First-principles data

TiNbH₄ (space group R-3m, no. 166), neutral H vacancy defect (VH) (4-fold site), 24-atom supercell, referenced to the pure elements by SevenNet-0 (machine-learned potential) -> defect formation energy 0.3 eV
ordered HgSe₀.₅Te₀.₅ (space group R3m, no. 160), neutral Hg vacancy defect (VHg) (next to 3 Se and 1 Te), 28-atom supercell, referenced to the pure elements by PBEsol -> defect formation energy 1.6 eV
Ga₄C (space group R-3m, no. 166), neutral Li in an interstitial position (Liᵢ), Ga-rich limit, 30-atom supercell by PBE -> defect formation energy -1.0 eV
In₃As₂Sb (space group P3m1, no. 156), neutral In-on-Sb antisite (InSb), 24-atom supercell, referenced to the pure elements by PET-OMat-S (machine-learned potential) -> defect formation energy 1.1 eV
Ti₂CN (space group R-3m, no. 166), neutral C-on-N antisite (CN), +1.5% biaxial strain in the (0001) plane (cubic {111}), 28-atom supercell, referenced to the pure elements by PET-OMat-S (machine-learned potential) -> defect formation energy 1.8 eV
SnMoS₄ (space group P-6m2, no. 187), neutral native Sn interstitial (Snᵢ), 24-atom supercell, referenced to the pure elements by PBE (remark: doubtful: it includes the strain energy of another functional's geometry) -> defect formation energy 1.0 eV
HfTa2Nb3N6 (space group Pm), neutral Nb-on-Ta antisite (site 2 of 2), 24-atom cell, from the pure elements by PET-OMat-S (machine-learned potential) -> defect formation energy 0.0 eV
Ag2O (space group P42/nnm), neutral O vacancy, under +1.5% of biaxial strain in the (001) plane, 24-atom cell, Ag-rich by MACE-MPA-0 (machine-learned potential) -> defect formation energy 0.5 eV
defect chalcopyrite cadmium gallium telluride, neutral Cd vacancy defect (VCd), 35-atom supercell, referenced to the pure elements by RPBE (remark: doubtful: it includes the strain energy of another functional's geometry) -> defect formation energy 1.7 eV
IrPt (space group R-3m), neutral Pt-on-Ir antisite, 32-atom cell, Ir-rich by PET-OMat-S (machine-learned potential) -> defect formation energy -0.3 eV
ordered Hf₀.₇₅Zr₀.₂₅O₂ (space group I-42m, no. 121), neutral O vacancy defect (VO) (next to 1 Hf and 1 Zr), 24-atom supercell, referenced to the pure elements by MACE-MPA-0 (machine-learned potential) -> defect formation energy 5.8 eV
Mg4SiGe (space group P4/mmm), neutral Ge-on-Si antisite, 24-atom cell, from the pure elements by SevenNet-0 (machine-learned potential) -> defect formation energy -0.5 eV